{"formula": "dissociation of Ti(CH₃)Cl₃* into Ti(CH₃)Cl₂* and Cl* on the Si-terminated C54 TiSi₂(111) surface precovered with 17.6 H atoms/nm²", "case": "1.36 nm² cell", "xc": "rev-vdW-DF2", "remark": "the layer has a lower arrangement that the search missed; the barrier may be far too high, as the path may not begin at the reactant's lowest pose; the saddle has no imaginary mode on a rigid slab; the surface itself rearranges; the search may have missed a lower arrangement of the layer; may include a further rebuilding of the surface", "breaking Ti-Cl bond distance at the TS [angstrom]": 2.63, "net adsorbate charge at the transition state from Bader analysis [e]": -0.23, "ZPE correction to the forward barrier [eV]": -0.05}
{"formula": "the reaction Ti(N(CH3)2)2Cl2* → Ti(N(CH3)2)2Cl* + Cl* on Al-terminated Al3Ti(110) precovered with 17.9 Ti per nm²", "case": "1.4 nm² cell", "xc": "rev-vdW-DF2", "remark": "the surface itself rearranges; the program warned about an electronic state; the layer rearranges into a lower form than its reference", "breaking Ti-Cl bond distance at the TS [angstrom]": 3.25, "magnitude of the imaginary vibrational wavenumber at the saddle point, slab kept rigid [cm^-1]": 68, "net adsorbate charge at the transition state from Bader analysis [e]": -2.04, "ZPE correction to the forward barrier [eV]": -0.01}